Simulation summary

Formula, Symmetry, System, expt., Method, Remark, Theoretical maximum gap around the Fermi energy [eV], Theoretical energy gap between occupied and unoccupied states [eV], Total magnetization of the cell [μB], Largest local spin magnetic moment μ_spin [μB]
zinc-blende GaN, F-43m, "Cl substituting for N, 1 in 16", "undoped GaN (β, F-43m): band gap 3.23 eV (300 K, direct)", hybrid DFT (HSE06), "doubtful: the moment doesn't fit the electron count, so bands are partly filled on this k-mesh", 1.709, 0.000, 1.5, 0.059